First-principles data

Crystal & Case & Theory & Remark & Isotropic part of the ⁷⁵As hyperfine interaction [MHz] & ⁷⁵As anisotropic hyperfine constant b (A∥ = a + 2b) [MHz] \\
\hline
ZB GaAs & substitutional Ag impurity at the Ga site, charge -1, spin 1/2, about C1 symmetry, nucleus: As with 3 Ga at 2.40 to 2.43 Å and 1 Ag at 2.51 Å, 4.09 Å from the atom with the most spin & DD-PBE0 on HSE06 geometries & sensitive to the k-mesh; the isotropic part lacks core polarization & 17.2 & 19.4 \\